La2Ru (Pnma), (010) surface / r2SCAN / WF 2.70 eV
lanthanum iridium oxide LaIrO5 (P-1), (110)-oriented surface / r2SCAN / WF 6.61 eV